Simulation summary

Task: estimate the r2SCAN result for the 15 non-hydroxyl O atoms (those within 4 Å of the defect) at interstitial H (charge +1; as a hydroxyl; nearest metals Ga at 2.4 Å, Ga at 2.5 Å, In at 2.7 Å, Ga at 2.8 Å and Ga at 3.0 Å) in amorphous In-Ga-O with In:Ga = 1:5 (remark: not checked against measurements; a learned potential made the glass; without the cell's charged background, about 0.2 eV higher per unit of positive charge).
Answer: mean O 1s binding energy shift in the initial-state approximation, relative to the same atoms without the defect 0.12 eV

Q: What does PBEsol give for Pca2₁ Hf0.5Zr0.5O2 ((001) film, -1% biaxial strain, Hf16Zr16O64 SQS cell, single domain, axis 1 = long axis, axis 3 ∥ P (fluorite reference)) (remark: not checked against measurements)?
A: The piezoelectric strain coefficient d33,f of a clamped thin film, normal to the film plane is -2.89 pm/V.